Simulation summary

Calculations on a (010) film of AlO3Sc (about 8 Å thick (on the ordered crystal's own axes), with Y for the outermost Sc) with DFT-LDA yield an ionization energy of 5.1 eV.
Calculations on Sc2Ni3Si (P63/mmc) with DFT-LDA yield a DOS near E_F (about ±0.4 eV) of 0.632 states/eV per atom.